Simulation summary

The neutral C vacancy (site 1 of 3) in ordered Zr0.6Ti0.4C [C2/m, no. 12] (30 atoms per supercell) was studied in DFT (PBE), where its density of states N(E) averaged over approximately EF ± 0.4 eV equals 0.223 states/eV per atom.

Within rVV10, an ultrathin sheet of V2Cl2FBr3 is found to have a largest single-site spin moment (m_max) of 1.884 μB.

The neutral vacancy in trigonal Te (27 atoms per supercell) was studied in DFT (PBEsol), where its computed highest occupied to lowest unoccupied eigenvalue gap equals 0.000 eV.

Within r²SCAN+D3(BJ), a sheet of YZrCl2 [R3m] (1 layer) (remark: doubtful) is found to have a WF of 4.94 eV.

the AlB2P2As (11-20) surface [P3m1, no. 156] (d_slab = 3.5 Å) was studied in PET-OMAD-S (machine-learned potential), where its surface energy γ equals 0.85 J/m2.

Cs2TeSeO8 [I-4m2] was studied in r2SCAN meta-GGA, where its E_f equals -0.85 eV atom⁻¹.

Ga substituting for Al in InAlO3 [R3c] (1 in 8) was studied in DFT (PBEsol), where its lattice parameter a equals 5.166 Å, its lattice parameter c equals 13.40 Å, its average of the 6 shortest interatomic distances from the doping site equals 1.999 Å and its volume change per atom equals 1.101 %.

Within GFN1-xTB (tight binding), NbMoS4 [P-6m2] is found to have a density of states N(E) averaged over approximately EF ± 0.4 eV of 0.468 states/eV per atom.

PbSi2Ge3 [P3m1] was studied in DFT (PBEsol) (remark: doubtful: it includes the strain energy of another functional's geometry), where its E_f equals 0.20 eV atom⁻¹.

ordered Hf0.25Zr0.75O2 [I-42m, no. 121] was studied in r²SCAN+D3(BJ), where its computed width of the largest electronic gap close to EF equals 4.727 eV and its computed highest occupied to lowest unoccupied eigenvalue gap equals 4.727 eV.

GaAlNAs [R3m, no. 160] was studied in DFT (PBEsol), where its E_f equals -0.36 eV atom⁻¹.

A neutral Te-on-Zn antisite defect in ordered ZnTe0.75S0.25 [P-43m, no. 215] (32-atom simulation cell, with respect to the elemental phases) was studied in PET-OMat-S (machine-learned potential), where its E_form equals 2.57 eV.

Within DFT (PBE), a (100) slab of ordered Hf0.5Ti0.5O2 (roughly 12 angstroms thick, using the ordered phase's crystallographic axes, outermost oxygen atoms replaced by tellurium) is found to have an ionization energy of 5.09 eV.

the TiSnO4 (1 0 0) surface [Cmmm, no. 65] (d_slab = 10.0 Å) was studied in HSE06 hybrid DFT, where its computed minimum vertical band gap equals 2.493 eV.

A (10-10) slab of ZrS (thickness ≈ 12 Å, N substituted for the outermost S) was studied in r2SCAN meta-GGA, where its density of states N(E) averaged over approximately EF ± 0.2 eV equals 0.468 states/eV per atom.

Within DFT-LDA, the (010) surface of InAl3As4 [Cm] (6.1 Å film) is found to have an ionization energy of 5.36 eV.

Within AM05, the (100) surface of TiTaGeSi3 [C2] (8.4 Å film) is found to have a density of states N(E) averaged over approximately EF ± 0.2 eV of 0.567 states/eV per atom.

HfPb2Si3N8 [C2, no. 5] was studied in DFT (PBEsol), where its ρ equals 7.467 g/cc, its average nearest-neighbor distance equals 1.813 Å, its lattice parameter a equals 9.815 Å, its lattice parameter b equals 7.035 Å, its lattice parameter c equals 6.717 Å and its angle between the a and c axes of the conventional cell equals 130.8 degrees.

the YB12 (0 0 1) surface [Fm-3m, no. 225] (d_slab = 11.2 Å) was studied in DFT (PBE) (remark: doubtful: it includes the strain energy of another functional's geometry), where its surface energy γ equals 3.70 J/m2.

the TiPdSi2 (0 1 0) surface [P21/m, no. 11] (d_slab = 7.0 Å) was studied in DFT (PBEsol), where its average nearest-neighbor distance equals 2.418 Å, its vertical distance between the film's topmost and bottommost nuclei equals 5.659 Å and its minimum atomic pair distance r_min equals 2.319 Å.

Within DFT (PBEsol), the neutral Sb vacancy in Al4PAs2Sb [Pmm2, no. 25] (32 atoms per supercell) (remark: doubtful: the result may have an error that comes from the set-up or the analysis) is found to have a largest single-site spin moment (m_max) of 0.050 μB.

Within DFT (PBE), a neutral Hf-on-Cu antisite defect in CuFeHf2O6 [R3, no. 146] (40 atoms per supercell) is found to have an average outward displacement of the defect's nearest neighbors of -0.161 Å and a maximum atomic displacement in the host lattice of 0.265 Å.

Within DFT-LDA, the (10-10) surface of Sc2GaN3 [P-3m1] (10.9 Å film) is found to have an E_vac − E_CBM of 3.65 eV.

Within DFT (PBEsol), Sn on the Sb site in InAlPSb [R3m, no. 160] (1 in every 7 substituted) is found to have a density of states N(E) averaged over approximately EF ± 0.4 eV of 0.159 states/eV per atom.

the tetragonal WSi2 (1 1 0) surface [I4/mmm, no. 139] (d_slab = 4.5 Å) was studied in DFT (PBEsol), where its computed electronic band gap equals 0.00 eV. In experiments on WSi2 (hexagonal, P6222), the band gap is 0.4 eV (film, thermal gap from intrinsic region above 800 K, metastable phase, sheet resistivity vs temperature).

Al substituting for Si in TiMoSi [Ima2] (1 in 8) was studied in r2SCAN meta-GGA, where its density of states N(E) averaged over approximately EF ± 0.4 eV equals 0.710 states/eV per atom.

A neutral Mo-on-W antisite defect in ordered W0.5Mo0.5Te2 [Pmma, no. 51] (24 atoms per supercell) was studied in rev-vdW-DF2, where its average outward displacement of the defect's nearest neighbors equals -0.003 Å and its maximum atomic displacement in the host lattice equals 0.004 Å.

the VNiP (1 1 0) surface [F-43m, no. 216] (d_slab = 7.6 Å) was studied in DFT (PBEsol), where its WF equals 4.55 eV.

the NaCl-type ThN (0 0 1) surface (d_slab = 7.7 Å) was studied in r2SCAN meta-GGA, where its surface energy γ equals 1.30 J/m2.

An ultrathin sheet of BiSbSe3 was studied in PBE+D3(BJ), where its E_vac − E_CBM equals 4.99 eV.

Si5C3 [Pm, no. 6] was studied in WC, where its density of states N(E) averaged over approximately EF ± 0.4 eV equals 0.135 states/eV per atom.

Within DFT (PBEsol), the beta-SiC (1 1 0) surface (hydrogen-terminated film, 12.3 Å thick) is found to have an E_vac − E_CBM of 3.38 eV.